{"compound": "LaOTeSe2", "space_group": "P4/nmm", "method": "DFT (r2SCAN)", "nearest neighbours (La–O) [Å]": 2.41, "nearest neighbours (Te–Se) [Å]": 2.55}
{"compound": "rhombohedral La2CuCoO6", "space_group": "R-3", "method": "r²SCAN+U", "volume [Å³/atom]": 11.7}
{"compound": "Ba2La2ZnW2O12", "space_group": "R-3", "method": "DFT (r2SCAN)", "electron Frohlich coupling": 5.78, "mean longitudinal polar phonon [meV]": 59}
{"compound": "cubic Y2MnTe4", "space_group": "Fd-3m", "method": "r²SCAN+rVV10", "rms displacement along one axis at 0 K (Y) [Å]": 0.044, "rms displacement along one axis at 0 K (Mn) [Å]": 0.051, "rms displacement along one axis at 0 K (Te) [Å]": 0.042}
{"compound": "monoclinic Mg3FeO4", "space_group": "P2_1/m", "method": "r²SCAN+U", "mean on site force constant (Mg) [N/m]": 186, "mean on site force constant (Fe) [N/m]": 167, "mean on site force constant (O) [N/m]": 184}
{"compound": "tetragonal Ag2GaBO4", "space_group": "I-4", "method": "r²SCAN + spin-orbit coupling", "remark": "The undoped crystal's own electrons and holes change the coefficient by 10 μV/K or more up to 10¹⁸ per cm³ at 600 K and up to 10¹⁹ at 900 K, and the second set's often at heavier doping and lower temperature too. Those values, of which some even have their sign reversed, hang on the gap, and on giving electrons and holes the same relaxation time. r2SCAN usually makes a gap too narrow. HSE06 gives these bands a gap of 2.03 eV", "undoped conductivity over relaxation time (a, 600 K) [×10¹⁸ per Ω m s]": 0.0037, "undoped conductivity over relaxation time (a, 900 K) [×10¹⁸ per Ω m s]": 0.11, "undoped conductivity over relaxation time (c, 600 K) [×10¹⁸ per Ω m s]": 0.0033, "undoped conductivity over relaxation time (c, 900 K) [×10¹⁸ per Ω m s]": 0.095}
{"compound": "hexagonal delafossite AgFeO2", "system": "temp. 300 K", "method": "r²SCAN+U", "frequency below which heat is carried (50%) [cm-1]": 88, "frequency below which heat is carried (90%) [cm-1]": 227}
{"compound": "orthorhombic SrY2O4", "space_group": "Cmcm", "method": "DFT (r2SCAN)", "isochoric specific heat at 298 K [J/(g K)]": 0.443}